Simulation summary

bare Ru(0001) slab, surface Ru atom (bonded to 9 Ru, and to N of the adsorbate; 0.1 Å above the adsorbate-free surface's top heavy atom) beside intact adsorbed Hf(NEtMe)4, 0.63 nm⁻² coverage
functional: r2SCAN+rVV10
minimum bond distance r$_{min}$(Ru–Ru): 2.65 Å
maximum bond distance r$_{max}$(Ru–Ru): 2.88 Å
Ru–N(ads) bond length: 2.22 Å